DFT results

formula; symmetry; case; theory; remark; result
gaseous SnH3(SiH3); -; -; PBE0-D3(BJ); -; "Sn-L bond length (L bound through H) 1.709 angstrom; Sn-L bond length (L bound through Si) 2.561 angstrom; intrinsic atomic orbital (IAO) charge of the central Sn atom 0.43 e; QTAIM charge on the central Sn 1.07 e"
a-SiO2 with an OH site density of 4.1 sites/nm²; -; "reaction O-[C4H12NSi]* + Hf(OtBu)4 → O-Hf(OtBu)3* + [C4H12NSi]OtBu (Hf(OtBu)4 = tetrakis(tert-butoxo)hafnium) at a full inhibitor layer of bis(dimethylamino)dimethylsilane (bound by SiMe2(NMe2)2 + H* → SiC4H12N* + C2H7N; 2.1 per nm²), less one molecule per cell,, supercell area of 1.45 nm²"; r2SCAN+rVV10; "not checked against measurements; crowded by its periodic images; from a constrained structure, not a true saddle; one patch of a glass that a learned potential made; the reference layer relaxed to a lower form; the slab has a lower form"; ΔE‡ (from the adsorbed state) 1.94 eV
an isolated pair of neutral H and Cs atoms; -; lowest electronic state found, head-on collision, by centre-of-mass energy; scalar-relativistic PBE0; not checked against measurements; "r_min at 1 eV 1.587 angstrom; r_min at 3 eV 1.421 angstrom; r_min at 10 eV 1.138 angstrom; r_min at 30 eV 0.855 angstrom; r_min at 100 eV 0.580 angstrom; r_min at 300 eV 0.3729 angstrom"
reaction Ti(N(CH3)2)4(g) + 2 SiH3CH3(g) → TiSi2(s) + 4 CH3NCH2(g) + 4 H2(g) + 2 CH4(g); -; -; ωB97M(2) with measured sublimation enthalpies and rev-vdW-DF2's formation energy of the solid; the same calculation in ωB97M-V missed its lab check; enthalpy of reaction at 298 K 3.34 eV
Sb-doped Ge (Fd-3m, 3.4×10²⁰ cm⁻³, 0.781 at.% substitutional Sb); -; neutral dopants in a periodic supercell, undoped r2SCAN lattice parameters, without SOC, CBM taken at L; TASK on r2SCAN geometries; "the same calculation in HSE06 missed its lab check; the band edge that is followed isn't the host's outermost in this method"; calculated ΔE_g on doping (host-like band edges) -0.007 eV
BH2OC(CH3)(CHC(CH3)(O)) on Ru(10-15); -; -; rev-vdW-DF2; -; "d_max(O-C) within the adsorbate 1.44 angstrom; longest C-C bond length in the adsorbate 1.52 angstrom"
van der Waals stack of 4 MoSe2 layers ordered AbA, BcB, CaC, AbA from the bottom up; -; stacking read from the bottom up, capitals denote anions, electrostatically doped in a symmetric double-gate geometry, carrier temperature 300 K, ions clamped; r2SCAN+rVV10; "not checked against measurements; rough if the carriers fill a light pocket"; "Fermi level relative to the valence band maximum at a hole density of 3×10¹³ cm⁻² -61 meV; Fermi level relative to the valence band maximum at a hole density of 1×10¹³ cm⁻² -11 meV; Fermi level relative to the valence band maximum at a hole density of 0.3×10¹³ cm⁻² 29 meV; E_F − E_CBM at an electron doping of 0.3×10¹³ cm⁻² -72 meV; E_F − E_CBM at an electron doping of 1×10¹³ cm⁻² -39 meV; E_F − E_CBM at an electron doping of 3×10¹³ cm⁻² -10 meV"
free-standing (001) slab of tetragonal (P42/nmc) ZrO2 with 6 cation layers; -; orientation given for a 3.6 × 3.6 × 5.2 Å bulk cell, each surface carrying 1 adsorbed HCl per 26 Å²; r2SCAN on r2SCAN+rVV10 geometries; "not checked against measurements; the film left that phase as it relaxed, and what it became depends on the search"; "surface excess energy per unit area relative to the parent crystal and gaseous HCl at 0 K, averaged over both sides 0.361 J m-2; energy measured from the monoclinic (P21/c) bulk and a reservoir of free HCl at 0 K 176.8 meV per cation; integral adsorption energy per HCl, starting from the uncovered film (negative for exothermic uptake) -1.651 eV"
MoOF4 adsorbed on Mo(110) precovered with 23.2 B per nm²; -; 1.12 nm² cell; r2SCAN+rVV10//rev-vdW-DF2; "the same calculation in rev-vdW-DF2 missed its lab check on clean surfaces; it may split as it lands; it binds differently on the clean surface"; change in E_ads with respect to the pristine surface (positive = less strongly bound) 3.66 eV
gas-phase DEA reaction AlF2 + e⁻ → AlF + F⁻; -; -; r2SCAN-D4//ωB97X-D3(BJ); not checked against measurements; thermochemical threshold E_th(0 K) 1.51 eV
Ag; Fm-3m; off-center B on Ag's site; RPBE; not checked against measurements; ΔE_f relative to the most stable B site 0.80 eV
Ti(OiPr)4 adsorbed on hydroxylated α-Al2O3(0001), with 15.3 bridging OH per nm²; -; coverage 0.73 per nm², intact; ωB97M-V//r2SCAN+rVV10; not checked against measurements; electronic adsorption energy ΔE_ads, exothermic negative -1.74 eV